{"formula": "α-cristobalite SiO2(101) at a hydroxyl coverage of 4.9 nm⁻² (one OH per silanol Si)", "case": "reaction O-AlEt(OH)* + H2O → O-Al(OH)2* + C2H6 (co-reactant's ligand exchange; following O-H* + AlEt3 → O-AlEt2* + C2H6 and then O-AlEt2* + H2O → O-AlEt(OH)* + C2H6; the grafted Al is bonded to one O and one OH of the surface), 1.63 nm² supercell", "xc": "r2SCAN+rVV10", "ZPE correction to the activation energy relative to the adsorbed state [eV]": -0.14, "vibrational zero-point contribution to the saddle-point energy relative to the reactants at infinite separation [eV]": -0.02, "reaction zero-point energy change ΔZPE (infinitely separated reactants to infinitely separated products) [eV]": 0.06}
{"formula": "pristine Rh(111)", "case": "band of the rock of CH3 bonded to Si (the higher in wavenumber of 2 such; 3 modes per cell) at the reacting site after the step SiMe3(NMe2) → SiMe3* + NMe2*, cell area 1.0 nm²", "xc": "r2SCAN+rVV10", "remark": "such values missed their lab check in r2SCAN+rVV10; the product may have lower forms", "intensity-weighted average harmonic wavenumber [cm^-1]": 815, "harmonic frequency with H replaced by D [cm^-1]": 670}
{"formula": "a-InGaZnO (In:Ga:Zn = 1:2:1)", "case": "O atom (bonded to 1 In, 1 Ga and 1 Zn; to 1 In, 2 Ga and 1 Zn without the defect; 3.39 Å from the defect) at interstitial H (charge -1; as H on metal; nearest metals Ga at 1.5 Å, Zn at 2.3 Å, Ga at 3.1 Å, Ga at 3.2 Å and Ga at 3.2 Å)", "xc": "LAK on r2SCAN geometries", "remark": "such values missed their lab check; a learned potential made the glass; usually not the lowest form at this charge", "C_Q(¹⁷O) [MHz]": 4.55}
{"formula": "CH2N* dissociation to HCN* + H* over N-precovered (8.2 nm⁻²), Al-terminated θ-CuAl2(001)", "case": "surface cell area 1.46 nm²", "xc": "r2SCAN+rVV10//rev-vdW-DF2", "remark": "the same calculation in rev-vdW-DF2 missed its lab check on clean surfaces' barriers; the surface itself rearranges; the layer rearranges into a higher form than its reference, and a lower one may exist; the layer has a lower arrangement that the search missed; the search may have missed a lower arrangement of the layer; may include a further rebuilding of the surface", "reaction barrier measured from the adsorbed reactant [eV]": 0.94}
{"formula": "pristine Ir(111)", "case": "band of the Ir-O stretch of O bonded to Ir and Ru (2 modes per cell) at the reacting site after the step RuO4 → RuO3* + O*, cell area 1.0 nm²", "xc": "rev-vdW-DF2", "remark": "such values missed their lab check in r2SCAN+rVV10; the product may have lower forms", "intensity-weighted average harmonic wavenumber [cm^-1]": 460}
{"formula": "alpha-alumina", "case": "(Mg_{Al} + Zr_{Al}) complex, charge +1, spin 1/2, about C1 symmetry, nucleus: Al with 6 O at 1.81 to 2.01 Å, 1.84 Å from the atom with the most spin", "xc": "hybrid DFT (HSE06)", "remark": "the isotropic part lacks core polarization", "aluminum-27 A-tensor principal value closest to zero [MHz]": -26.3, "²⁷Al principal hyperfine constant A_ii (middle in magnitude) [MHz]": -28.9, "largest-magnitude principal component of A(²⁷Al) [MHz]": -29.3}
{"formula": "indium gallium oxide (amorphous, 1 In per 2 Ga)", "case": "O atom (bonded to 3 Ga; 2.76 Å from the defect) at interstitial H (charge -1; as H on metal; nearest metals Ga at 1.8 Å, In at 2.0 Å, In at 2.1 Å, Ga at 3.0 Å and Ga at 3.6 Å)", "xc": "LAK on r2SCAN geometries", "remark": "such values missed their lab check; a learned potential made the glass; usually not the lowest form at this charge", "C_Q(¹⁷O) [MHz]": 5.62}
{"formula": "diamond cubic Si", "sg": "Fd-3m", "case": "Se on Si's site next to Zn on Si's site, in its lowest form at each charge", "xc": "hybrid DFT (HSE06)", "lowest principal value of the elastic dipole tensor for q = +1, E_F = E_VBM (positive = expansive) [eV]": 0.1, "P_2 (principal elastic dipole components ordered P_1 ≤ P_2 ≤ P_3, positive = expansive), q = +1, E_F = E_VBM [eV]": 6.6, "maximum eigenvalue of the elastic dipole tensor P_ij for q = +1 and E_F = E_VBM (positive = expansive) [eV]": 7.1}
{"formula": "the reaction CH3CHCH2* → CH2CHCH2* + H* on Al/Rh-terminated RhAl(110) precovered with 5.9 Al(CH3) per nm²", "case": "1.01 nm² cell", "xc": "optB88-vdW//rev-vdW-DF2", "remark": "not checked against measurements; the surface itself rearranges; an adsorbed state may be short-lived", "ΔE_rxn (species adsorbed separately) [eV]": 1.19}
{"formula": "zinc-blende GaAs", "sg": "F-43m", "case": "Be on Ga's site next to interstitial H, charge 0, atom: As with 1 H at 1.53 Å and 3 Ga at 2.46 to 2.47 Å, 1.5 Å from the defect", "xc": "HSE06 ΔSCF on r2SCAN geometries", "remark": "such values missed their lab check; one k-point can split like atoms by about 0.3 eV", "E_B(As 3d) − E_B(As 3d, perfect crystal) [eV]": 0.65}
{"formula": "wurtzite aluminum nitride", "case": "(Ti_{Al} + H_{i}) complex, charge +1, spin 1/2, about Cs symmetry, nucleus: H with 1 N at 1.03 Å, part of the defect, 3.16 Å from the atom with the most spin", "xc": "hybrid DFT (HSE06)", "remark": "this charge is never the stable one", "isotropic hyperfine constant a of the ¹H nucleus [MHz]": -7.95, "¹H dipolar hyperfine coupling T (A∥ = a_iso + 2T) [MHz]": 2.49, "Voronoi spin population of the atom [electrons]": 0.006, "local s-channel spin population (PAW-sphere projection) [electrons]": -0.002, "net p-electron spin within the atom's projector augmented-wave sphere [electrons]": 0.001}
{"formula": "Zn2SnO4 (P4122) doped to 3.1×10²¹ cm⁻³ with Ta on the Sn sublattice (25% of sites)", "case": "periodic neutral impurities, r2SCAN lattice of the undoped host, spin-orbit coupling neglected", "xc": "TASK on r2SCAN geometries", "remark": "not checked against measurements; one dopant per cell can't show mixed charge states; dopant states pin the Fermi level, so the carrier count is an estimate", "free-electron density normalized to the dopant density (n/N_dop)": 0.67}